Computed values

rhenium arsenide (Re₃As₇) [No. 229]; DFT-PBEsol; net moment: 0.00 μB per atom
niobium(IV) oxychloride [No. 5]; vdW-DF-cx; net moment: 0.00 μB per atom
lithium palladium hydride (LiPd₂H₂) [No. 139]; DFT-r2SCAN; net moment: 0.00 μB per atom
Bi2HgI2 [R-3m]; vdW-DF3-opt2; net moment: 0.00 μB per atom